Crystal & System & Method & Remark & Initial-state contribution to the O 1s binding energy shift from the average over O atoms in the defect-free film [eV] & O 1s BE shift (initial state only, same atom, defective minus pristine) [eV] \\
\hline
Ga2O3 with an amorphous structure & O atom (bonded to 3 Ga; 2.74 Å from the defect) at an O vacancy holding one H (charge -1; as H on metal; the missing O was bonded to 4 Ga; nearest metals Ga at 1.2 Å, Ga at 1.5 Å, Ga at 3.2 Å, Ga at 3.4 Å and Ga at 3.4 Å) & r2SCAN & not checked against measurements; a learned potential made the glass; metals trap two of the electrons, and in HSE06 such forms are almost never as stable as charge +1; without the cell's charged background, about 0.2 eV higher per unit of positive charge; with the core hole its sign may differ & 0.38 & 0.39 \\
amorphous indium gallium zinc oxide with an atomic ratio of In:Ga:Zn = 1:3:2 & O atom (bonded to 2 In and 1 Zn; 2.71 Å from the defect) at an O vacancy (charge 0; the missing O was bonded to 3 In and 1 Ga; nearest metals Ga at 1.7 Å, In at 2.2 Å, In at 2.5 Å, In at 2.6 Å and Zn at 3.1 Å) & r2SCAN & not checked against measurements; a learned potential made the glass; with the core hole its sign may differ & -0.41 & 0.24 \\
amorphous GaZnO_x (Ga/Zn = 1/5) & O atom (bonded to 4 Zn; 3.94 Å from the defect) at interstitial H (charge -1; as H on metal; nearest metals Zn at 1.7 Å, Zn at 1.8 Å, Zn at 2.6 Å, Zn at 3.3 Å and Zn at 3.3 Å) & r2SCAN & not checked against measurements; a learned potential made the glass; usually not the lowest form at this charge; without the cell's charged background, about 0.2 eV higher per unit of positive charge; with the core hole its sign may differ & -0.23 & -0.12 \\
amorphous In-Ga-Zn oxide (In:Ga:Zn = 5:1:3) & O atom (bonded to 4 In; 3.31 Å from the defect) at an O vacancy holding one H (charge -1; as H on metal; the missing O was bonded to 1 Ga and 2 Zn; nearest metals In at 1.6 Å, In at 1.8 Å, Zn at 1.9 Å, Zn at 3.5 Å and In at 3.6 Å) & r2SCAN & not checked against measurements; a learned potential made the glass; it may ionize in a larger cell; metals trap two of the electrons, and in HSE06 such forms are almost never as stable as charge +1; without the cell's charged background, about 0.2 eV higher per unit of positive charge; with the core hole its sign may differ & -0.17 & -0.07 \\
amorphous InGaZnO4 generated with a cooling rate of 3 K/ps & O atom (bonded to 1 In, 2 Ga and 1 Zn; 2.75 Å from the defect) at interstitial H (charge +1; as a hydroxyl; nearest metals Ga at 2.5 Å, Ga at 2.6 Å, In at 2.6 Å, In at 2.7 Å and In at 2.7 Å) & r2SCAN & not checked against measurements; a learned potential made the glass; without the cell's charged background, about 0.2 eV higher per unit of positive charge; with the core hole its sign may differ & 0.26 & 0.27 \\
amorphous GaZnO_x (Ga/Zn = 1/2) & O atom (bonded to 4 Zn; 3.19 Å from the defect) at an O vacancy holding two H (charge +2; as one H on metal and a hydroxyl; the missing O was bonded to 1 Ga and 3 Zn; nearest metals Ga at 1.9 Å, Zn at 1.9 Å, Zn at 2.1 Å, Zn at 2.8 Å and Zn at 3.3 Å) & r2SCAN & not checked against measurements; a learned potential made the glass; without the cell's charged background, about 0.2 eV higher per unit of positive charge; with the core hole its sign may differ & -0.11 & 0.07 \\
amorphous indium gallium zinc oxide with an atomic ratio of In:Ga:Zn = 1:4:1 & O atom (bonded to 2 Ga and 1 Zn; 2.68 Å from the defect) at an O vacancy holding one H (charge +1; as H on metal; the missing O was bonded to 1 In and 2 Ga; nearest metals Zn at 2.0 Å, In at 2.3 Å, Ga at 2.7 Å, Ga at 3.1 Å and Ga at 3.4 Å) & r2SCAN & not checked against measurements; a learned potential made the glass; includes a lasting rearrangement of the glass; without the cell's charged background, about 0.2 eV higher per unit of positive charge; with the core hole its sign may differ & 0.56 & -0.19 \\
amorphous indium gallium zinc oxide with an atomic ratio of In:Ga:Zn = 2:1:1 & O atom (bonded to 2 In and 2 Zn; 2.93 Å from the defect) at interstitial H (charge -1; as H on metal; nearest metals In at 1.8 Å, Ga at 2.6 Å, Zn at 2.7 Å, Zn at 2.7 Å and In at 2.7 Å) & r2SCAN & not checked against measurements; a learned potential made the glass; usually not the lowest form at this charge; includes a lasting rearrangement of the glass; without the cell's charged background, about 0.2 eV higher per unit of positive charge; with the core hole its sign may differ & -0.74 & -0.09 \\
amorphous indium gallium zinc oxide with an atomic ratio of In:Ga:Zn = 4:2:3 & O atom (bonded to 2 In and 1 Ga; 3.48 Å from the defect) at interstitial H (charge +1; as a hydroxyl; nearest metals Zn at 2.5 Å, In at 2.6 Å, In at 2.9 Å, In at 3.1 Å and Ga at 3.2 Å) & r2SCAN & not checked against measurements; a learned potential made the glass; without the cell's charged background, about 0.2 eV higher per unit of positive charge; with the core hole its sign may differ & -0.05 & 0.15 \\
amorphous InGaO_x (In/Ga = 3/1) & O atom (bonded to 2 In and 1 Ga; 3.38 Å from the defect) at interstitial H (charge -1; as H on metal; nearest metals In at 1.8 Å, In at 2.0 Å, Ga at 2.8 Å, In at 3.0 Å and Ga at 3.1 Å) & r2SCAN & not checked against measurements; a learned potential made the glass; usually not the lowest form at this charge; without the cell's charged background, about 0.2 eV higher per unit of positive charge; with the core hole its sign may differ & -0.10 & -0.31 \\
amorphous indium gallium zinc oxide with an atomic ratio of In:Ga:Zn = 3:1:2 & O atom (bonded to 2 In and 1 Ga; 3.35 Å from the defect) at an O vacancy (charge 0; the missing O was bonded to 1 In and 3 Zn; nearest metals In at 1.7 Å, Zn at 2.0 Å, Zn at 2.3 Å, Zn at 2.5 Å and Zn at 3.4 Å) & r2SCAN & not checked against measurements; a learned potential made the glass; it may ionize in a larger cell; with the core hole its sign may differ & -0.06 & -0.10 \\
amorphous In-Ga-Zn oxide (In:Ga:Zn = 5:1:6) & O atom (bonded to 1 In and 3 Zn; 3.03 Å from the defect) at an O vacancy holding one H (charge -1; as H on metal; the missing O was bonded to 2 In and 2 Zn; nearest metals Zn at 2.0 Å, Zn at 2.1 Å, In at 2.1 Å, In at 2.3 Å and In at 3.7 Å) & r2SCAN & not checked against measurements; a learned potential made the glass; metals trap two of the electrons, and in HSE06 such forms are almost never as stable as charge +1; includes a lasting rearrangement of the glass; without the cell's charged background, about 0.2 eV higher per unit of positive charge; with the core hole its sign may differ & 0.39 & 0.12 \\
amorphous In-Ga-Zn oxide (In:Ga:Zn = 1:1:4) & O atom (bonded to 1 Ga and 3 Zn; 2.87 Å from the defect) at an O vacancy holding two H (charge +2; as one H on metal and a hydroxyl; the missing O was bonded to 2 Ga and 1 Zn; nearest metals Ga at 1.8 Å, Zn at 1.9 Å, Ga at 2.0 Å, Ga at 3.2 Å and Ga at 3.4 Å) & r2SCAN & not checked against measurements; a learned potential made the glass; without the cell's charged background, about 0.2 eV higher per unit of positive charge; with the core hole its sign may differ & 0.19 & 0.28 \\
amorphous InGaO_x (In/Ga = 1/1) & O atom (bonded to 3 In and 1 Ga; 3.06 Å from the defect) at interstitial H (charge -1; as H on metal; nearest metals In at 1.8 Å, Ga at 2.1 Å, In at 2.3 Å, Ga at 3.3 Å and In at 3.4 Å) & r2SCAN & not checked against measurements; a learned potential made the glass; usually not the lowest form at this charge; without the cell's charged background, about 0.2 eV higher per unit of positive charge; with the core hole its sign may differ & -0.01 & -0.17 \\
amorphous indium gallium zinc oxide with an atomic ratio of In:Ga:Zn = 3:1:1 & O atom (bonded to 1 In and 3 Zn; to 1 In and 2 Zn without the defect; 2.68 Å from the defect) at interstitial H (charge +1; as a hydroxyl; nearest metals Zn at 2.5 Å, In at 2.7 Å, Zn at 2.7 Å, In at 2.8 Å and Zn at 2.8 Å) & r2SCAN & not checked against measurements; a learned potential made the glass; without the cell's charged background, about 0.2 eV higher per unit of positive charge; with the core hole its sign may differ & -0.09 & 0.20 \\
amorphous indium gallium zinc oxide with an atomic ratio of In:Ga:Zn = 1:1:2 & O atom (bonded to 3 In and 1 Zn; 3.33 Å from the defect) at interstitial H (charge -1; as H on metal; nearest metals Zn at 1.7 Å, Zn at 1.7 Å, Ga at 2.5 Å, Zn at 3.0 Å and Ga at 3.2 Å) & r2SCAN & not checked against measurements; a learned potential made the glass; usually not the lowest form at this charge; without the cell's charged background, about 0.2 eV higher per unit of positive charge; with the core hole its sign may differ & -0.06 & -0.18 \\
amorphous indium gallium zinc oxide with an atomic ratio of In:Ga:Zn = 2:1:3 & O atom (bonded to 2 In, 1 Ga and 1 Zn; 2.81 Å from the defect) at an O vacancy holding one H (charge -1; as H on metal; the missing O was bonded to 1 In, 2 Ga and 1 Zn; nearest metals Ga at 1.3 Å, In at 1.7 Å, Zn at 2.7 Å, Ga at 3.1 Å and Zn at 3.3 Å) & r2SCAN & not checked against measurements; a learned potential made the glass; metals trap two of the electrons, and in HSE06 such forms are almost never as stable as charge +1; without the cell's charged background, about 0.2 eV higher per unit of positive charge; with the core hole its sign may differ & -0.09 & -0.34 \\
amorphous InZnO_x (In/Zn = 1/3) & O atom (bonded to 5 Zn; to 4 Zn without the defect; 2.64 Å from the defect) at an O vacancy (charge 0; the missing O was bonded to 1 In and 3 Zn; nearest metals Zn at 1.7 Å, In at 1.9 Å, Zn at 1.9 Å, Zn at 2.2 Å and Zn at 3.0 Å) & r2SCAN & not checked against measurements; a learned potential made the glass; it may ionize in a larger cell; with the core hole its sign may differ & 0.07 & 0.05 \\
amorphous InZnO_x (In/Zn = 1/2) & O atom (bonded to 1 In and 3 Zn; 2.81 Å from the defect) at an O vacancy holding one H (charge +1; as H on metal; the missing O was bonded to 2 In and 2 Zn; nearest metals Zn at 2.0 Å, Zn at 2.1 Å, In at 2.1 Å, In at 2.4 Å and Zn at 3.4 Å) & r2SCAN & not checked against measurements; a learned potential made the glass; without the cell's charged background, about 0.2 eV higher per unit of positive charge; with the core hole its sign may differ & -0.12 & 0.24 \\
amorphous indium gallium zinc oxide with an atomic ratio of In:Ga:Zn = 1:2:1 & O atom (bonded to 2 In and 1 Ga; 2.40 Å from the defect) at an O vacancy (charge 0; the missing O was bonded to 3 Ga; nearest metals Ga at 1.6 Å, Ga at 1.8 Å, Ga at 2.4 Å, Zn at 2.7 Å and Ga at 3.5 Å) & r2SCAN & not checked against measurements; a learned potential made the glass; with the core hole its sign may differ & -0.02 & 0.24 \\
amorphous indium gallium zinc oxide with an atomic ratio of In:Ga:Zn = 10:1:1 & O atom (bonded to 3 In and 1 Zn; 3.12 Å from the defect) at an O vacancy (charge 0; the missing O was bonded to 3 In; nearest metals In at 2.0 Å, In at 2.1 Å, In at 2.3 Å, In at 2.9 Å and Zn at 3.2 Å) & r2SCAN & not checked against measurements; a learned potential made the glass; it may ionize in a larger cell; with the core hole its sign may differ & -0.02 & -0.03 \\
amorphous InZnO_x (In/Zn = 1/1) & O atom (bonded to 3 In and 1 Zn; 3.53 Å from the defect) at an O vacancy (charge 0; the missing O was bonded to 4 In; nearest metals In at 1.7 Å, In at 2.2 Å, In at 2.3 Å, In at 2.6 Å and Zn at 3.1 Å) & r2SCAN & not checked against measurements; a learned potential made the glass; includes a lasting rearrangement of the glass; with the core hole its sign may differ & 0.02 & -0.27 \\
amorphous indium gallium zinc oxide with an atomic ratio of In:Ga:Zn = 2:3:1 & O atom (bonded to 3 Ga; 3.46 Å from the defect) at an O vacancy holding one H (charge +1; as H on metal; the missing O was bonded to 2 In and 1 Ga; nearest metals Ga at 1.7 Å, In at 2.1 Å, In at 3.3 Å, In at 3.5 Å and Ga at 3.6 Å) & r2SCAN & not checked against measurements; a learned potential made the glass; without the cell's charged background, about 0.2 eV higher per unit of positive charge; with the core hole its sign may differ & -0.28 & -0.07 \\
In2O3 with an amorphous structure & O atom (bonded to 4 In; 3.00 Å from the defect) at an O vacancy (charge 0; the missing O was bonded to 3 In; nearest metals In at 1.5 Å, In at 1.8 Å, In at 3.0 Å, In at 3.6 Å and In at 3.7 Å) & r2SCAN & not checked against measurements; a learned potential made the glass; with the core hole its sign may differ & -0.06 & -0.02 \\